compound & space group & expt. & functional & remark & result \\
\hline
orthorhombic Ac$_{2}$ZnO$_{4}$ & Cmce & - & r²SCAN & or more & maximum eigenvalue of the hole effective-mass tensor 50 m₀ \\
monoclinic CuTe$_{2}$Cl & P2$_{1}$/c & - & r2SCAN+rVV10 & - & maximum eigenvalue of the hole effective-mass tensor 3.45 m₀; vertical energy spacing from the valence band edge to the next band below 0.11 eV; closest approach in energy of the next band to the lowest conduction band in the vicinity of the CBM 0.33 eV; smallest energy separation to the next band among states near the valence band maximum 0.00 eV; limited density-of-states mass m$_{de}$ for electrons 0.73 m₀ \\
TlBiS2 & R-3m & - & r²SCAN & - & maximum eigenvalue of the hole effective-mass tensor 0.41 m₀; vertical energy spacing from the valence band edge to the next band below 1.65 eV; closest approach in energy of the next band to the lowest conduction band in the vicinity of the CBM 1.35 eV; smallest energy separation to the next band among states near the valence band maximum 1.54 eV; magnitude of the exchange splitting of the conduction band edge 0.00 eV; depth of the highest opposite-spin valence state below the valence band maximum 0.00 eV \\
chalcopyrite magnesium silicon nitride & - & - & r²SCAN & - & maximum eigenvalue of the hole effective-mass tensor 1.92 m₀; vertical energy spacing from the valence band edge to the next band below 0.66 eV; closest approach in energy of the next band to the lowest conduction band in the vicinity of the CBM 0.85 eV; smallest energy separation to the next band among states near the valence band maximum 0.19 eV \\
tetragonal NaBa$_{2}$AgH$_{6}$ & P4/mmm & - & r²SCAN & - & maximum eigenvalue of the hole effective-mass tensor 0.86 m₀; density of states effective mass of holes m$_{dh}$ 0.33 m₀; vertical energy spacing from the valence band edge to the next band below 0.91 eV; smallest energy separation to the next band among states near the valence band maximum 0.81 eV \\
half-Heusler ScRhTe & - & - & r²SCAN & - & maximum eigenvalue of the hole effective-mass tensor 0.31 m₀; vertical energy spacing from the valence band edge to the next band below 0.00 eV; closest approach in energy of the next band to the lowest conduction band in the vicinity of the CBM 0.52 eV; smallest energy separation to the next band among states near the valence band maximum 0.00 eV; larger of mean m$_{e}$* and mean m$_{h}$* at the r²SCAN level 0.53 m₀; e–h directional contrast at the r²SCAN level 1.0 \\
orthorhombic germanium dichloride & Pbcn & - & r²SCAN & - & maximum eigenvalue of the hole effective-mass tensor 1.33 m₀; vertical energy spacing from the valence band edge to the next band below 0.22 eV; closest approach in energy of the next band to the lowest conduction band in the vicinity of the CBM 0.27 eV; smallest energy separation to the next band among states near the valence band maximum 0.14 eV; larger of mean m$_{e}$* and mean m$_{h}$* at the r²SCAN level 0.90 m₀; max(m$_{e}$*, m$_{h}$*)/min(m$_{e}$*, m$_{h}$*) from r2SCAN mean effective masses 1.58 \\
Nowotny–Juza lithium zinc phosphide & - & - & r²SCAN & - & maximum eigenvalue of the hole effective-mass tensor 0.366 m₀; vertical energy spacing from the valence band edge to the next band below 0.00 eV \\
monoclinic AgHgGaSe$_{3}$ & Cc & - & r2SCAN+rVV10 & - & maximum eigenvalue of the hole effective-mass tensor 2.23 m₀; vertical energy spacing from the valence band edge to the next band below 0.06 eV; closest approach in energy of the next band to the lowest conduction band in the vicinity of the CBM 1.17 eV; smallest energy separation to the next band among states near the valence band maximum 0.00 eV \\
Tl2HgSnS4 & I-42m & - & r2SCAN+rVV10 & - & maximum eigenvalue of the hole effective-mass tensor 1.59 m₀; vertical energy spacing from the valence band edge to the next band below 1.20 eV; closest approach in energy of the next band to the lowest conduction band in the vicinity of the CBM 1.09 eV; smallest energy separation to the next band among states near the valence band maximum 0.97 eV \\
tetragonal LaFeN$_{2}$ & I-42d & - & r2SCAN+rVV10 & - & maximum eigenvalue of the hole effective-mass tensor 1.51 m₀; vertical energy spacing from the valence band edge to the next band below 1.14 eV; closest approach in energy of the next band to the lowest conduction band in the vicinity of the CBM 0.33 eV; smallest energy separation to the next band among states near the valence band maximum 0.91 eV \\
Na2CdGeO4 & Pc & - & r²SCAN & - & maximum eigenvalue of the hole effective-mass tensor 18.13 m₀; vertical energy spacing from the valence band edge to the next band below 0.17 eV; closest approach in energy of the next band to the lowest conduction band in the vicinity of the CBM 2.89 eV; smallest energy separation to the next band among states near the valence band maximum 0.00 eV \\
smirnite (Bi$_{2}$O$_{2}$(TeO$_{3}$)) & - & - & r2SCAN+rVV10 & - & maximum eigenvalue of the hole effective-mass tensor 4.11 m₀; vertical energy spacing from the valence band edge to the next band below 0.31 eV; closest approach in energy of the next band to the lowest conduction band in the vicinity of the CBM 0.95 eV; smallest energy separation to the next band among states near the valence band maximum 0.22 eV; magnitude of the exchange splitting of the conduction band edge 0.00 eV; depth of the highest opposite-spin valence state below the valence band maximum 0.00 eV \\
tetragonal magnesium germanium nitride & I-42d & - & r²SCAN & - & maximum eigenvalue of the hole effective-mass tensor 1.39 m₀; vertical energy spacing from the valence band edge to the next band below 0.17 eV; closest approach in energy of the next band to the lowest conduction band in the vicinity of the CBM 0.70 eV; smallest energy separation to the next band among states near the valence band maximum 0.08 eV \\
monoclinic Li(H$_{2}$Se)(SeH) & C2/m & - & r2SCAN+rVV10 & - & maximum eigenvalue of the hole effective-mass tensor 12.92 m₀; vertical energy spacing from the valence band edge to the next band below 0.42 eV; closest approach in energy of the next band to the lowest conduction band in the vicinity of the CBM 0.31 eV; smallest energy separation to the next band among states near the valence band maximum 0.00 eV; magnitude of the exchange splitting of the conduction band edge 0.00 eV; depth of the highest opposite-spin valence state below the valence band maximum 0.00 eV \\
TlSe-type thallium indium disulfide & - & - & r2SCAN+rVV10 & - & maximum eigenvalue of the hole effective-mass tensor 1.84 m₀; vertical energy spacing from the valence band edge to the next band below 1.17 eV; closest approach in energy of the next band to the lowest conduction band in the vicinity of the CBM 1.72 eV; smallest energy separation to the next band among states near the valence band maximum 1.08 eV; limited density-of-states mass m$_{de}$ for electrons 0.42 m₀ \\
monoclinic Zr$_{3}$I$_{4}$Br$_{2}$ & Cm & - & r²SCAN & - & maximum eigenvalue of the hole effective-mass tensor 21 m₀; density of states effective mass of holes m$_{dh}$ 1.96 m₀; vertical energy spacing from the valence band edge to the next band below 0.03 eV; smallest energy separation to the next band among states near the valence band maximum 0.00 eV \\
orthorhombic SrMgH$_{4}$ & Cmc2$_{1}$ & - & r2SCAN+rVV10 & - & maximum eigenvalue of the hole effective-mass tensor 0.94 m₀; vertical energy spacing from the valence band edge to the next band below 1.34 eV; closest approach in energy of the next band to the lowest conduction band in the vicinity of the CBM 0.55 eV; smallest energy separation to the next band among states near the valence band maximum 1.06 eV \\
Cr2Se3 & R-3c & - & r2SCAN+rVV10 & - & maximum eigenvalue of the hole effective-mass tensor 0.45 m₀; vertical energy spacing from the valence band edge to the next band below 0.52 eV; closest approach in energy of the next band to the lowest conduction band in the vicinity of the CBM 0.09 eV; smallest energy separation to the next band among states near the valence band maximum 0.44 eV \\
defect chalcopyrite mercury gallium selenide & - & - & r2SCAN+rVV10 & - & maximum eigenvalue of the hole effective-mass tensor 0.73 m₀; vertical energy spacing from the valence band edge to the next band below 0.00 eV; closest approach in energy of the next band to the lowest conduction band in the vicinity of the CBM 1.53 eV; smallest energy separation to the next band among states near the valence band maximum 0.00 eV; heavier-carrier mean m* 0.70 m₀ \\
tetragonal TlSeH & I4/m & - & r²SCAN & - & maximum eigenvalue of the hole effective-mass tensor 0.50 m₀; vertical energy spacing from the valence band edge to the next band below 0.57 eV; closest approach in energy of the next band to the lowest conduction band in the vicinity of the CBM 0.00 eV; smallest energy separation to the next band among states near the valence band maximum 0.53 eV; magnitude of the exchange splitting of the conduction band edge 0.00 eV; depth of the highest opposite-spin valence state below the valence band maximum 0.00 eV \\
rhombohedral cesium germanium iodide & - & - & r2SCAN+rVV10 & - & maximum eigenvalue of the hole effective-mass tensor 0.15 m₀; vertical energy spacing from the valence band edge to the next band below 1.37 eV; closest approach in energy of the next band to the lowest conduction band in the vicinity of the CBM 0.22 eV; smallest energy separation to the next band among states near the valence band maximum 1.27 eV; magnitude of the exchange splitting of the conduction band edge 0.00 eV; depth of the highest opposite-spin valence state below the valence band maximum 0.00 eV \\
trigonal silver selenite & P31m & - & r2SCAN+rVV10 & - & maximum eigenvalue of the hole effective-mass tensor 28.98 m₀; density of states effective mass of holes m$_{dh}$ 7.20 m₀; vertical energy spacing from the valence band edge to the next band below 0.00 eV; smallest energy separation to the next band among states near the valence band maximum 0.00 eV \\
wurtzite zinc oxide & P6$_{3}$mc & hole mass = 0.59 m_e (overall value) & r²SCAN & - & maximum eigenvalue of the hole effective-mass tensor 2.68 m₀; vertical energy spacing from the valence band edge to the next band below 0.00 eV; closest approach in energy of the next band to the lowest conduction band in the vicinity of the CBM 4.51 eV; smallest energy separation to the next band among states near the valence band maximum 0.00 eV \\